Simulation summary

| compound | case | experiment | method | conduction band minimum below the vacuum level [eV] |
|---|---|---|---|---|
| B1 magnesium oxide(110) | 6.0 Å thick film | MgO (Fm-3m): electron affinity 1 eV | revTPSS | 2.6 |